{"compound": "TaIr₂Cu", "space_group": "I4/mmm", "system": "(100)-oriented surface, 4.0 Å thick layer", "method": "DFT-HSE06", "work function Φ [eV]": 5.04}
{"compound": "YScO₂", "space_group": "R3̄m", "system": "(112̄0)-oriented surface, 10.6 Å thick layer", "method": "DFT-PBEsol", "work function Φ [eV]": 2.56}
{"compound": "Sr₂LaRh", "space_group": "R3m", "system": "(112̄0)-oriented surface, 4.1 Å thick layer", "method": "DFT-PBEsol", "remark": "doubtful: the cells may differ in a second way, such as a distortion that only some of them made, so their differences needn't come from the stated change", "work function Φ [eV]": 2.51}
{"compound": "Y₂NiN₂", "space_group": "I4/mmm", "system": "(110)-oriented surface, 9.7 Å thick layer", "method": "DFT-PBEsol", "work function Φ [eV]": 2.92}
{"compound": "LaAg2Zn", "space_group": "R-3m", "system": "(10-10) surface, 7.9 Å film", "method": "DFT-HSE06", "remark": "doubtful: the cells may differ in a second way, such as a distortion that only some of them made, so their differences needn't come from the stated change", "work function Φ [eV]": 3.20}
{"compound": "Ir₂Ni₅Ga", "space_group": "Fmmm", "system": "(110)-oriented surface, 6.3 Å thick layer", "method": "HSE12s", "remark": "doubtful", "work function Φ [eV]": 4.54}
{"compound": "FePdSb₄", "space_group": "P2₁/c", "system": "(010)-oriented surface, 12.7 Å thick layer", "method": "DFT (LDA)", "work function Φ [eV]": 4.39}
{"compound": "V₄AuC₂S", "space_group": "P6̄m2", "system": "(112̄0)-oriented surface, 6.0 Å thick layer", "method": "DFT-HSE06", "work function Φ [eV]": 4.26}